Computed values

[DFT (r2SCAN)] CoOs2Au2Al4 (001) (space group I4/mmm): E_vac − E_F = 5.2 eV
[DFT (r2SCAN)] Hf3Mo9N16 (space group P2/m): mass per unit volume = 8.63 g/cm3, E_coh per atom = 6.17 eV per atom, DOS at the Fermi level = 0.047 per eV per atom
[DFT (r2SCAN)] W2Pt2C (0001) (space group P63/mmc), slab: large: ΔE_F* (r2SCAN) = -0.05 eV
[band alignment in G0W0 (on r2SCAN's bands)] Sr3AlO4F (101) (space group I4/mcm): IP (G0W0, most stable surface) = 6.92 eV, EA (G0W0, most stable surface) = -0.19 eV
[DFT (LDA)] Mg3Cu2 (space group P4132), (110) surface: E_vac − E_F = 3.6 eV
[DFT (r2SCAN)] LuMg2Rh2 (space group I4/mmm): formation energy = -0.7 eV per atom
[G0W0 with spin-orbit coupling] Cs4ZnSe3 (space group P213): calculated band gap E_g = 4.0 eV
[hybrid DFT (HSE06)] PtVO4 (space group I41md): calculated band gap E_g = 2.1 eV
[DFT (r2SCAN)] YNi4Si (space group Cmmm): formation energy = -0.6 eV per atom
[DFT (r2SCAN)] Ti4Nb4Re4Hg3 (space group I4/mmm), (001) surface (remark: on (001), nearest to Hg): dissociative adsorption barrier of gas-phase H2 (r2SCAN) = 1.39 eV, DFT-r2SCAN transition-state energy for bond cleavage in H2 = 1.39 eV
[DFT (r2SCAN)] Sc3Zr4Hg4B12 (space group P-3m1): net magnetic moment μ = 0.0 μB per atom
[DFT (r2SCAN)] V4Ni12Cu3Zn (space group P21/m): volume = 11 Å^3/atom
[hybrid DFT (HSE06)] InGaTe2 (space group Cm): calculated band gap E_g = 1.6 eV
[DFT (r2SCAN)] Sc17RuTaMo2O36 (space group P1), (001) surface: surface energy per unit area = 0.8 J/m^2
[r2SCAN+rVV10] Ag4Ga3AlTe8 (101) (space group P-4): surface energy per unit area = 0.4 J/m^2
[DFT (r2SCAN)] La4Ti3O12 (space group R-3): G-modulus = 78 GPa, modulus of elasticity = 202 GPa
[hybrid DFT (HSE06)] PbCu2S3 (space group Cc): net magnetic moment μ = 0.0 μB per atom
[DFT (r2SCAN)] Hf6Zr8N19 (space group C2/m): mass per unit volume = 7.73 g/cm3, E_hull (compound itself excluded from the hull) = 61 meV/atom, E_coh per atom = 7.05 eV per atom, DOS at the Fermi level = 0.17 per eV per atom
[DFT (r2SCAN)] Na2Zr9O6N6 (space group C2/m): formation energy = -2.4 eV per atom
[an optimally tuned hybrid] coesite (SiO2): calculated band gap E_g = 10.0 eV [measured: SiO2 (quartz, P3121): band gap = 9.0 eV (approximate)]
[r2SCAN+rVV10] Ta2CSeS (space group P321): net magnetic moment μ = 0.0 μB per atom
[DFT (r2SCAN)] Os4GeSi3 (11-20) (space group R-3m): surface energy per unit area = 1.7 J/m^2
[DFT-PBEsol] Ba4IrPb12 (space group Im-3m): mass per unit volume = 10.30 g/cm3, E_hull (compound itself excluded from the hull) = 53 meV/atom, DOS at the Fermi level = 0.51 per eV per atom
[DFT (r2SCAN)] CaZnWO5 (space group P21/c): mass per unit volume = 4.99 g/cm3, E_coh per atom = 5.61 eV per atom